crystal; symmetry; case; theory; remark; lattice thermal conductivity along the b axis at 600 K (BTE, r2SCAN+U) with the atomic mass of one element modified [W m-1 K-1]; lattice thermal conductivity along the c axis at 600 K (BTE, r2SCAN+U, one element's mass altered) [W m-1 K-1]
AlCrO3; R3c, No. 161; temperature: 600, mass of: Al, mass: 52.0; Boltzmann equation in r²SCAN+U, with Al's mass set to 52; without scattering by spins; 12.35; 13.53